Calculated properties

Compound  Symmetry  Case  Functional  Result
GeSb₂Se₂Te₂  #166  -  TPSS  electronic density of states near the Fermi level (within about 0.2 eV) 0.437 states/eV per atom
MgLa₂ZrO₆  #14  uniaxially strained by +0.75% along [100]  DFT-PBEsol  total energy per atom referenced to zero strain 0.405 meV atom⁻¹; uniaxial stress (tension positive) 1.485 GPa
Hf₃Zr₃CN₅  #10  -  DFT-PBE  electronic density of states near the Fermi level (within about 0.4 eV) 0.294 states/eV per atom
Ga4Te3Se  P-3m1  P-3m1 order with 0% unlike pairs  r2SCAN+D3(BJ)  density ρ 5.309 g/cm^3; average distance from each atom to its closest neighbor 2.521 Å; lattice parameter a 3.998 Å; c lattice constant 33.47 Å